| Formula | Space group | System | Method | Remark | Electron potential-energy step across the fault, towards the cation face [eV] |
|---|---|---|---|---|---|
| indium antimonide (InSb) | F-43m | (111) coherent twin boundary, a rotation twin | HSE06 on r²SCAN geometries | the cell has little or no gap | 0.001 |
| gallium arsenide (GaAs) | F-43m | extrinsic (extra-plane) stacking fault on (111) | LDA on r²SCAN geometries | - | -0.007 |
| indium phosphide (InP) | F-43m | intrinsic stacking fault (ISF) on (111), under 3% tensile strain along the plane's normal, counting the work against that constant stress | HSE06 on r²SCAN geometries | - | 0.030 |
| beryllium oxide (BeO) | P63mc | intrinsic I_1 fault on the (0001) plane, under 3% compressive strain along the plane's normal, counting the work against that constant stress | PBEsol on r²SCAN geometries | - | -0.183 |